Calculated properties

Compound & Space group & System & Theory & Remark & Result \\
\hline
Y4NbN5 & I4 & - & DFT (PBEsol) & - & formation energy -1.70 eV/atom \\
Nb$_{3}$CaO$_{6}$ & No. 71 & Se$_{O}$ (site 3 of 3), 1 of 24 replaced & HSE06 hybrid DFT & doubtful: the cell isn't fully relaxed & density of states within about 0.4 eV of the Fermi level 0.169 states/eV per atom \\
Sn$_{3}$InRh$_{4}$La$_{2}$ & No. 115 & - & r2SCAN meta-GGA & - & density of states within about 0.4 eV of the Fermi level 0.678 states/eV per atom \\
Ga$_{2}$In$_{2}$IrSr & No. 51 & - & DFT (PBEsol) & - & bulk modulus 75 GPa \\
(110) SnRh$_{2}$ surface & No. 62 & 10.0-Å-thick slab & r2SCAN meta-GGA & - & density of states within about 0.2 eV of the Fermi level 0.822 states/eV per atom \\
Cu$_{3}$LaP$_{2}$ & No. 12 & - & r2SCAN meta-GGA & - & volume 16.4 Å³/atom \\
(11$\bar{2}$0) ordered InP$_{0.75}$Sb$_{0.25}$ surface & No. 160 & 10.7-Å-thick slab & HSE06 hybrid DFT & - & theoretical smallest direct gap 1.358 eV \\
Zn$_{4}$YSr$_{3}$ & No. 123 & V$_{Zn}$[0] (8-fold site), 32-atom simulation cell & HSE06 hybrid DFT & - & density of states within about 0.4 eV of the Fermi level 0.576 states/eV per atom \\
RhFe$_{5}$ & - & (100) thin film, ~13 Å thick & r2SCAN meta-GGA & - & magnetic moment 2.53 μB/atom \\
PtS (platinum(II) sulfide) & No. 84 & W$_{Pt}$ (site 3 of 3), 1 of 16 replaced & r2SCAN meta-GGA & - & net spin moment of the cell 3.926 μB; largest spin moment on one atom 2.083 μB \\
Pb4S3Se & P-1 & neutral Se-on-S antisite (site 2 of 4), 32-atom cell, from the pure elements & MACE-MPA-0 (machine-learned potential) & - & formation energy -0.05 eV \\
NiTa2O6 & P42/mnm & Al substituting for Ni, 1 in 4 & DFT (PBEsol) & - & net spin moment of the cell 5 μB; largest spin moment on one atom 1.392 μB \\